Calculated properties

compound & symmetry & case & theory & remark & result \\
\hline
amorphous In-Ga-Zn oxide (In:Ga:Zn = 1:3:6) & - & Zn atom (bonded to 4 O; 3.07 Å from the defect) at interstitial H (charge +1; as a hydroxyl; nearest metals Zn at 2.3 Å, Zn at 2.4 Å, Ga at 2.5 Å, Zn at 2.6 Å and Ga at 2.7 Å) & DFT-r2SCAN & such values missed their lab check; a learned potential made the glass & zinc-67 quadrupolar coupling C_Q -15.6 MHz; electric field gradient asymmetry parameter 0.64 \\
gaseous MoH(SiH3NC(CH3)3)((CH3)3CN)(N(CH3)2)2 & - & - & ωB97X-D3(BJ) & - & total dipole moment 5.48 D \\
Ni$_{2}$Al$_{3}$ & No. 164 & vacancy-mediated migration of lanthanum, on Al's site, paired with a vacancy of Al & DFT-r2SCAN & - & net Bader charge of the La atom in the transition state 1.37 e; magnetic moment of La at the transition state 0 Bohr magnetons; relaxation volume at the saddle point 7.9 Å³; shortest La-Ni interatomic distance at the saddle point 2.83 Å; shortest La-Al interatomic distance at the saddle point 2.93 Å \\
surface step NH$_{3}$* + F* → NH$_{2}$* + HF* on the (111) face of platinum & - & - & rev-vdW-DF2 & this method missed its lab check; a lower minimum lies just before the saddle & energy barrier measured from the isolated adsorbed reactants 0.53 eV \\
amorphous multicomponent oxide with In, Ga and Zn cations in a mole ratio of 1:2:1 & - & In atom (neighbours O at 2.08, 2.16, 2.17, 2.23 and 2.27 Å; nearest metal Ga at 2.93 Å; 3.03 Å from the defect) at an O vacancy (charge +2; the missing O was bonded to 1 In, 1 Ga and 1 Zn; nearest metals Ga at 1.9 Å, Zn at 2.1 Å, In at 3.0 Å, In at 3.1 Å and In at 3.4 Å) & LAK ΔSCF on r2SCAN geometries & not checked against measurements; a learned potential made the glass; the structure isn't a minimum in HSE06; includes a lasting rearrangement of the glass; without the cell's charged background, about 0.2 eV higher per unit of positive charge & ΔE$_{B}$(In 3d) with respect to the pristine-film In average 1.10 eV \\
[Mn(C$_{3}$H$_{4}$N$_{2}$)(H$_{2}$O)$_{5}$]²⁺(aq) + C$_{3}$H$_{4}$N$_{2}$(aq) ⇌ [Mn(C$_{3}$H$_{4}$N$_{2}$)$_{2}$(H$_{2}$O)$_{5}$]²⁺(aq) & - & ligand, in any protonation state: pyrazole & PBE0-D3(BJ)/SMD//B3LYP-D4 with no outer waters & the same calculation in ωB97M-V/SMD missed its lab check; the method's mean absolute error on like measurements is 10.0 log units & log10 K$_{assoc}$ at T = 25 °C -3.2 \\
cubic AlAs & - & aluminum-site nickel (NiAl), in its lowest form at each charge & DD-r2SCAN & not checked against measurements & isotropic elastic dipole in charge state 0 (positive for lattice expansion) -2.5 eV \\
periclase (MgO) & - & aluminum-fluorine pair (AlMg–FO), charge 0 & DFT-r2SCAN & such values missed their lab check & initial-state O 1s core-level binding-energy shift relative to the perfect crystal, averaged over 2 atoms 2.5 Å from the defect center 0.01 eV; initial-state O 1s core-level binding-energy shift relative to the perfect crystal, averaged over 2 atoms 2.7 Å from the defect center -0.06 eV; initial-state O 1s core-level shift ΔE$_{B}$ with respect to the perfect crystal for the atom at 3.3 Å from the defect centre 0.62 eV; O 1s BE(defective) − BE(pristine), initial state only, 2-atom mean for the lower-valued of 2 kinds of site at 3.6 Å from the defect centre -0.21 eV; initial-state ΔE$_{B}$(O 1s) w.r.t. perfect crystal (avg. of 2 atoms at r = 3.6 Å from defect center, higher-valued of 2 site types at this r) -0.03 eV \\
orthorhombic Hf0.5Zr0.5O2(100) on amorphous SiO2 & - & O atom (bonded to 1 Hf at 1.92 Å and 1 Zr at 1.97 Å with an angle of 118°; 2.6 Å from the defect's centre; 0.4 Å into the orthorhombic Hf0.5Zr0.5O2 from the interface) at an O vacancy (charge -2; 3.0 Å into the orthorhombic Hf0.5Zr0.5O2 from the interface) in a stack & DFT-HSE06 & one small model of the interface; the alloy is an ordered stand-in & ground-state IAO charge of O -0.70 e \\
amorphous Si3N4 with 4.3 NH2 and 4.3 NH per nm² & - & etch step (*N)2SiF2 + HF(g) + HF(g) → (*N)SiF3 + *NH + HF(g) (HF breaking the Si-N back bond, with a second HF as the proton's relay; once the site has reacted with 1 HF), at the Si that starts bonded to F at 1.59, F at 1.60, N at 1.71 and N at 1.73 Å, whose 1.71 Å bond breaks, 1.16 nm² cell & HSE06-D3(BJ)//r2SCAN+rVV10 & not checked against measurements; a proton is already shared or passed in the adsorbed state; one patch of a glass that a learned potential made; one site of one small amorphous model; the surface is metastable, as it has a lower form & energy change on co-adsorbing the two unreacted molecules (negative means bound) -1.47 eV \\
amorphous HfO2 with 6.7 OH per nm² & - & surface Hf atom (bonded to 6 O, and to Cl of the adsorbate; 1.4 Å below the adsorbate-free surface's top heavy atom) beside intact adsorbed NbCl5, coverage 0.84 per nm² & HSE06 ΔSCF on r2SCAN+rVV10 geometries & its lab check passed, but had no case like this; one small patch, and a learned potential made the glass; a bond of the surface opens; less sure for a transition metal in a compound & hafnium 4f7/2 core-electron binding energy shift (ΔCEBE) from the same level in the substrate 0.82 eV \\
Zn at the Σ5 symmetric tilt GB in bcc W with boundary plane (310) and tilt axis [001] & - & substituting for W, 6.3 solute atoms per nm² & LAK + Landauer transport & the same calculation in r2SCAN missed its lab check on pure metals' clean boundaries; the solute changed the boundary's structure; may not be converged & excess specific resistance relative to the clean boundary 0.75 fΩ m²; resistance-area product 2.03 fΩ m²; mean electron reflection probability 60.9 %; ballistic Landauer conductance per unit area 0.2993 ×10¹⁵ S/m² \\